Calculated properties

initially bare Cu(111), then modified (added Cl: 4.6 per nm²), recoil ejection of CuCl from the surface, kick along the outward normal to the group CuCl as a whole with ligands that it shared with its neighbours, which has 9 Cu-Cu and 2 Cl-Cu bonds to the surface and whose Cu lies 1.82 Å below the highest atom, 0.66 nm² cell at 0 K, one trajectory after a recoil of 5.135 eV
functional: r2SCAN molecular dynamics
outward normal displacement Δz of CuCl at 182.85 fs: 3.50 Å